Simulation summary

free-standing (101) slab of tetragonal (P42/nmc) Hf0.5Zr0.5O2 with 5 cation layers, indices on the 3.6×3.6×5.2 Å cell, Hf/Zr in alternate planes, per face and 45 Å² cell 1 × (3 O swapped for 2 N); r²SCAN+rVV10 (remark: not checked against measurements; it may have no barrier to the lower form; only metastable); average metal–nitrogen bond distance for N bonded to 4 cations on the side with the lower vacuum level: 2.14 Å; mean Bader (AIM) charge per N atom bonded to 4 cations at the face whose vacuum level lies lower: -1.70 e